Computed values

Compound  Space group  Theory  Result
Cs2 Fe1 O5 Rb4 Zn1  Cm, monoclinic  r²SCAN+U  iron 3d occupation number per atom 6.1; centroid of the occupied Fe 3d PDOS (E_VBM = 0) -3.20 eV; oxygen 2p occupation number per atom 5.4; centroid of the occupied O 2p PDOS (E_VBM = 0) -1.77 eV
Ba2 K3 Np1 O6  C2/m, monoclinic  r²SCAN+U  potassium 3p occupation number per atom 6.0; centroid of the occupied K 3p PDOS (E_VBM = 0) -14.05 eV; barium 5p occupation number per atom 5.9; centroid of the occupied Ba 5p PDOS (E_VBM = 0) -12.04 eV; neptunium 6d occupation number per atom 1.6; centroid of the occupied Np 6d PDOS (E_VBM = 0) -3.41 eV
Ag1 As1 Cs1 Rb1  P2₁/m, monoclinic  r²SCAN+rVV10  arsenic 4s occupation number per atom 1.8; centroid of the occupied As 4s PDOS (E_VBM = 0) -9.50 eV; arsenic 4p occupation number per atom 4.6; centroid of the occupied As 4p PDOS (E_VBM = 0) -1.01 eV
Ba1 Ca2 Sn2 Zn2  R-3m, rhombohedral  DFT-r2SCAN  tin 5p occupation number per atom 4.2; mean energy of the filled tin 5p states measured from the Fermi level -2.24 eV
Ni8Sn  I4/mmm  DFT-r2SCAN  nickel 3d occupation number per atom 8.8; mean energy of the filled nickel 3d states measured from the Fermi level -2.11 eV; tin 5s occupation number per atom 1.4; mean energy of the filled tin 5s states measured from the Fermi level -8.95 eV; tin 5p occupation number per atom 3.1; mean energy of the filled tin 5p states measured from the Fermi level -4.73 eV
Cu2 Ga1 Hf2  P4/mbm, tetragonal  DFT-r2SCAN  gallium 4p occupation number per atom 2.8; mean energy of the filled gallium 4p states measured from the Fermi level -2.79 eV
C1 Fe2 Hf2 Si2  C2/m, monoclinic  DFT-r2SCAN  carbon 2p occupation number per atom 3.2; mean energy of the filled carbon 2p states measured from the Fermi level -4.91 eV
C16H15FN2O4  P-1  r²SCAN+rVV10  nitrogen 2p occupation number per atom 3.8; centroid of the occupied N 2p PDOS (E_VBM = 0) -4.75 eV; fluorine 2p occupation number per atom 5.3; centroid of the occupied F 2p PDOS (E_VBM = 0) -6.00 eV
Ta3Nb2W4  C2/m  DFT-r2SCAN  tantalum 5d occupation number per atom 4.0; mean energy of the filled tantalum 5d states measured from the Fermi level -2.03 eV; niobium 4d occupation number per atom 4.3; mean energy of the filled niobium 4d states measured from the Fermi level -1.81 eV; tungsten 5d occupation number per atom 5.0; mean energy of the filled tungsten 5d states measured from the Fermi level -2.23 eV
Mo₂C (molybdenum hemicarbide)  P-31m, trigonal  DFT-r2SCAN  molybdenum 4d occupation number per atom 5.1; mean energy of the filled molybdenum 4d states measured from the Fermi level -3.42 eV; carbon 2p occupation number per atom 3.2; mean energy of the filled carbon 2p states measured from the Fermi level -5.47 eV
CaCu5Ga7  Imm2  DFT-r2SCAN  copper 3d occupation number per atom 9.7; mean energy of the filled copper 3d states measured from the Fermi level -3.71 eV; gallium 4s occupation number per atom 1.2; mean energy of the filled gallium 4s states measured from the Fermi level -6.63 eV; gallium 4p occupation number per atom 2.4; mean energy of the filled gallium 4p states measured from the Fermi level -4.08 eV
Cd1 Hg2 K2 Te4  C2/m, monoclinic  r²SCAN+rVV10  potassium 3p occupation number per atom 6.0; centroid of the occupied K 3p PDOS (E_VBM = 0) -14.51 eV; mercury 5d occupation number per atom 10; centroid of the occupied Hg 5d PDOS (E_VBM = 0) -7.15 eV; cadmium 4d occupation number per atom 10; centroid of the occupied Cd 4d PDOS (E_VBM = 0) -8.82 eV
Ge2 Hf1 Ni4 Sc2 Si2  Immm, orthorhombic  DFT-r2SCAN  germanium 4s occupation number per atom 1.3; mean energy of the filled germanium 4s states measured from the Fermi level -9.20 eV; germanium 4p occupation number per atom 3.2; mean energy of the filled germanium 4p states measured from the Fermi level -3.22 eV; silicon 3p occupation number per atom 3.2; mean energy of the filled silicon 3p states measured from the Fermi level -3.83 eV
As1 Ba1 Cu1  I4₁md, tetragonal  r²SCAN+rVV10  barium 5p occupation number per atom 6.0; centroid of the occupied Ba 5p PDOS (E_VBM = 0) -13.23 eV; copper 3d occupation number per atom 9.8; centroid of the occupied Cu 3d PDOS (E_VBM = 0) -2.68 eV; arsenic 4s occupation number per atom 1.8; centroid of the occupied As 4s PDOS (E_VBM = 0) -10.17 eV
LuHO (lutetium hydride oxide)  F-43m, cubic  DFT-r2SCAN  lutetium 5d occupation number per atom 1.4; centroid of the occupied Lu 5d PDOS (E_VBM = 0) -3.12 eV; lutetium 4f occupation number per atom 14; centroid of the occupied Lu 4f PDOS (E_VBM = 0) -2.51 eV; oxygen 2p occupation number per atom 4.9; centroid of the occupied O 2p PDOS (E_VBM = 0) -2.95 eV
Al1 Au2 Ca2  C2/c, monoclinic  DFT-r2SCAN  gold 5d occupation number per atom 9.7; mean energy of the filled gold 5d states measured from the Fermi level -5.11 eV; aluminum 3p occupation number per atom 3.0; mean energy of the filled aluminum 3p states measured from the Fermi level -2.49 eV